Calculated properties

* a-In–Ga–Zn–O with cation ratio In:Ga:Zn = 2:3:1, O atom (neighbours Ga at 1.85 Å (which has 5 O), Ga at 1.87 Å (5 O), In at 2.21 Å (5 O)), defect-free, quenched sample 8, 1 eV broadening, energy scale calibrated to ZnO's measured peak: LAK with a full core hole on r2SCAN geometries (remark: such values missed their lab check; a learned potential made the glass) oxygen K-edge XAS onset (0.25 Mb cross-section threshold) 532.31 eV, O K-edge XAS centroid (528–548 eV) 538.73 eV, position of the 1st of 3 absorption peaks at the O K edge 534.3 eV, photon energy of O K-edge absorption peak 2 of 3 539.2 eV, oxygen K-edge NEXAFS peak position (3rd peak out of 3) 545.8 eV
* amorphous Ga2O3, O atom (neighbours Ga at 1.91 Å (which has 5 O), Ga at 1.92 Å (4 O), Ga at 1.96 Å (4 O); 2.16 Å from the defect) at an O vacancy (charge +2; the missing O was bonded to 3 Ga; nearest metals Ga at 1.9 Å, Ga at 2.4 Å, Ga at 2.7 Å, Ga at 3.0 Å and Ga at 3.2 Å): r2SCAN with half a core hole (remark: such values missed their lab check; a learned potential made the glass) E_onset(with defect) − E_onset(without defect) for the same atom's O K-edge absorption 0.34 eV, O K-edge XAS centroid shift vs. the same atom in the defect-free structure 0.04 eV